Simulation summary

## interstitial O near the interface of SiO2 on 4H-SiC(11-20), 7.4 Å into the 4H-SiC from interface 2, bonded to 1 C + 1 Si at charge 0, bonded to 4 Si at charge -2
TASK results
remark: one site in one model; the same calculation in HSE06 missed its lab check
0/-2 trap level above the valence band edge of 4H-SiC: 2.22 eV